Calculated properties

## H interstitial in an amorphous In-Ti mixed oxide (In:Ti = 5:1 by moles of metal), realization no. 1 of the 155-atom cell, electron chemical potential at the CBM, atomic reference ½H2
HISS results
remark: a learned potential made the glass; the activation energy is too high, to judge by measurements on In-Ga-Zn oxides; the highest saddle's energy is only estimated
formation energy of the most stable site plus percolation barrier for migration, charge +1: 0.47 eV

## H interstitial in an amorphous Ga-Zn mixed oxide (Ga:Zn = 1:1 by moles of metal), realization no. 2 of the 162-atom cell, electron chemical potential at the CBM, atomic reference ½H2
HSE06 (relaxed in HSE06) results
remark: a learned potential made the glass; the activation energy is too high, to judge by measurements
formation energy of the most stable site plus percolation barrier for migration, charge +1: 0.83 eV

## H interstitial in low-density amorphous InGaZnO4 (5.53 g/cm³), realization no. 2 of the 168-atom cell, electron chemical potential at the CBM, atomic reference ½H2
HSE06 hybrid DFT results
remark: a learned potential made the glass; the activation energy is too high, to judge by measurements
formation energy of the most stable site plus percolation barrier for migration, charge +1: 0.36 eV

## interstitial H in amorphous In-Ga-Sn-Zn oxide (In:Ga:Sn:Zn = 2:1:1:2), 145-atom sample no. 4, Fermi level at the conduction band minimum, against ½H2
r2SCAN meta-GGA results
remark: a learned potential made the glass; the activation energy is too high, to judge by measurements on In-Ga-Zn oxides
formation energy of the most stable site plus percolation barrier for migration, charge +1: -0.18 eV

## interstitial H in amorphous In-Ga-Zn oxide (In:Ga:Zn = 2:1:2), 161-atom sample no. 5, Fermi level at the conduction band minimum, against ½H2
HSE06 (relaxed in HSE06) results
remark: a learned potential made the glass; the activation energy is too high, to judge by measurements
formation energy of the most stable site plus percolation barrier for migration, charge +1: 0.10 eV

## interstitial H in a non-crystalline In-Ga-Zn mixed oxide (In:Ga:Zn = 2:1:3 by moles of metal), averaged over samples, Fermi level at E_C, chemical potential from ½H2
HSE06 (relaxed in HSE06) results
remark: a learned potential made the glass; the activation energy is too high, to judge by measurements
formation energy of the most stable site plus percolation barrier for migration, charge +1: 0.11 eV

## interstitial H in amorphous In-Zn oxide (In:Zn = 1:5), 150-atom sample no. 3, Fermi level at the conduction band minimum, against ½H2
r2SCAN meta-GGA results
remark: a learned potential made the glass; the activation energy is too high, to judge by measurements
formation energy of the most stable site plus percolation barrier for migration, charge +1: -0.09 eV

## interstitial H in amorphous In-Ga-Zn oxide (In:Ga:Zn = 3:1:1), 168-atom sample no. 2, Fermi level at the conduction band minimum, against ½H2
r2SCAN meta-GGA results
remark: a learned potential made the glass; the activation energy is too high, to judge by measurements
formation energy of the most stable site plus percolation barrier for migration, charge +1: -0.22 eV

## H interstitial in an amorphous Sn-Zn mixed oxide (Sn:Zn = 1:1 by moles of metal), realization no. 2 of the 155-atom cell, electron chemical potential at the CBM, atomic reference ½H2
HISS results
remark: a learned potential made the glass; the activation energy is too high, to judge by measurements on In-Ga-Zn oxides
formation energy of the most stable site plus percolation barrier for migration, charge +1: 0.28 eV

## interstitial H in a non-crystalline In-Sn-Zn mixed oxide (In:Sn:Zn = 4:1:1 by moles of metal), realization no. 2 of the 150-atom cell, electron chemical potential at the CBM, atomic reference ½H2
HSE06 (relaxed in HSE06) results
remark: a learned potential made the glass; the activation energy is too high, to judge by measurements on In-Ga-Zn oxides
formation energy of the most stable site plus percolation barrier for migration, charge +1: -0.37 eV

## H interstitial in an amorphous Sn-Zn mixed oxide (Sn:Zn = 1:2 by moles of metal), realization no. 3 of the 154-atom cell, electron chemical potential at the CBM, atomic reference ½H2
HSE06 hybrid DFT results
remark: a learned potential made the glass; the activation energy is too high, to judge by measurements on In-Ga-Zn oxides
formation energy of the most stable site plus percolation barrier for migration, charge +1: 0.28 eV

## interstitial H in a non-crystalline In-Ga-Zn mixed oxide (In:Ga:Zn = 1:1:4 by moles of metal), realization no. 5 of the 156-atom cell, electron chemical potential at the CBM, atomic reference ½H2
HSE06 (relaxed in HSE06) results
remark: a learned potential made the glass; the activation energy is too high, to judge by measurements
formation energy of the most stable site plus percolation barrier for migration, charge +1: 0.39 eV

## interstitial H in amorphous In-Si oxide (In:Si = 5:1), 155-atom sample no. 1, Fermi level at the conduction band minimum, against ½H2
r2SCAN meta-GGA results
remark: a learned potential made the glass; the activation energy is too high, to judge by measurements on In-Ga-Zn oxides
formation energy of the most stable site plus percolation barrier for migration, charge +1: -0.12 eV

## H interstitial in an amorphous In-Ga mixed oxide (In:Ga = 1:2 by moles of metal), realization no. 2 of the 180-atom cell, electron chemical potential at the CBM, atomic reference ½H2
HSE06 hybrid DFT results
remark: a learned potential made the glass; the activation energy is too high, to judge by measurements
formation energy of the most stable site plus percolation barrier for migration, charge +1: 0.42 eV

## H interstitial in an amorphous In-Zn mixed oxide (In:Zn = 1:3 by moles of metal), realization no. 2 of the 153-atom cell, electron chemical potential at the CBM, atomic reference ½H2
HSE06 hybrid DFT results
remark: a learned potential made the glass; the activation energy is too high, to judge by measurements
formation energy of the most stable site plus percolation barrier for migration, charge +1: 0.07 eV

## interstitial H in amorphous In2O3 (in cells of 150 atoms), realization no. 2 of the 150-atom cell, electron chemical potential at the CBM, atomic reference ½H2
r2SCAN meta-GGA results
remark: a learned potential made the glass; the activation energy is too high, to judge by measurements on In-Ga-Zn oxides
formation energy of the most stable site plus percolation barrier for migration, charge +1: -0.49 eV

## interstitial H in amorphous In-Zn oxide (In:Zn = 2:1), mean over samples, Fermi level at the conduction band minimum, against ½H2
HISS results
remark: a learned potential made the glass; the activation energy is too high, to judge by measurements
formation energy of the most stable site plus percolation barrier for migration, charge +1: 0.10 eV